Simulation summary

| Crystal | Space group | Case | Functional | Remark | Result |
|---|---|---|---|---|---|
| Pt3Ge | Pm-3m | in the unit cell of Ni3Ge | r2SCAN meta-GGA | without LO-TO splitting | highest Γ-point phonon frequency 360 1/cm |
| Cs3Rb2AuSb2 | R-3m | - | r²SCAN+D3(BJ)-ATM | - | electron band mass 0.23 m0 |
| BaMgAg | P-6m2 | - | PET-OMAD-S (machine-learned potential) | - | volume per atom 31.6 Å^3/atom |
| PtCuAl4 | R-3m | - | HSE06 hybrid DFT | - | K0 114 GPa |
| ordered GaTe0.5S0.5 | P6_3mc | pressure: 3 GPa | HSE06+D3 | - | theoretical direct band gap 1.334 eV |
| RbIrTe2 | P6_3/mmc | in the unit cell of CsIrTe2 | DSH | - | theoretical band gap 1.58 eV |
| Nb9Fe2Ru | C2/m | under biaxial strain of +2% in the (001) plane | DFT (PBEsol) | - | lowest optical phonon frequency at Γ (imaginary shown as negative) 103.0 1/cm |
| Pt6AgSb | Fm-3m | on the lattice of Pt6CuSb | DFT (PBEsol) | - | lowest optical phonon frequency at Γ (imaginary shown as negative) 40.40 1/cm |
| HfZr2Ni | P4/mmm | - | SevenNet-0 (machine-learned potential) | - | volume per atom 20.0 Å^3/atom |
| Zr2N2Se | P6_3/mmc | - | HISS | - | volume per atom 15.1 Å^3/atom |
| DySc4 | I4/mmm | - | HSE06 hybrid DFT | - | magnetic moment 1.94 Bohr magnetons per atom |
| LaHfPd2Ga2 | P-3m1 | - | DFT-LDA | - | DOS within ~0.2 eV of EF 0.864 states/eV per atom |